Cr4Ru in I4/m, +1% (001) biaxial strain | r²SCAN | cell volume per atom: 12.0 Å^3/atom
NaLiIn2O4 in I-4 | GGA-PBEsol | formation energy from the elements: -1.60 eV atom⁻¹